Calculated properties

* SrAg2Te2 [I4/mmm]: r2SCAN polycrystalline longitudinal sound velocity 3.093 km/s, polycrystalline shear wave velocity 1.432 km/s, elastic-constant Debye temperature TD 158.4 K